Calculated properties

evGW0 from r²SCAN run on Na3As (sodium arsenide) in P6_3cm, no. 185 finished: lowest direct quasiparticle bandgap at the evGW₀ level = 1.22 eV
evGW0 from PBE run on Ca2PbCl6 in P-6, no. 174 finished: lowest direct quasiparticle bandgap at the evGW₀ level = 5.85 eV
evGW0 from r²SCAN run on RbSrCaCl5 in Ima2, no. 46 finished: lowest direct quasiparticle bandgap at the evGW₀ level = 9.14 eV
evGW0 from r²SCAN run on CaB4O7 in Pmn21 finished: lowest direct quasiparticle bandgap at the evGW₀ level = 11.51 eV